{"compound": "monoclinic HfO2", "space_group": "P21/c", "system": "Ba on Hf's site next to interstitial F, charge 0, spin 1/2, about C1 symmetry, nucleus: Hf with 7 O at 2.05 to 2.19 Å, 2.08 Å from the atom with the most spin", "method": "DD-PBE0 on HSE06 geometries", "remark": "a lower, rearranged state exists; the isotropic part lacks core polarization", "isotropic component of the ¹⁷⁷Hf hyperfine tensor [MHz]": -24.4, "dipolar ¹⁷⁷Hf hyperfine coupling constant T (A∥ = a_iso + 2T) [MHz]": 0.61}